- In4GaPAs4 in R3m: HISS calculated lowest direct band-gap energy E_dir 0.940 eV, hole effective mass m_h* harmonically averaged over directions 0.142 m_e
- Ba1 H2 In2 in #164: DFT-PBEsol lowest zone-center optical phonon frequency (negative if imaginary) 83.36 cm-1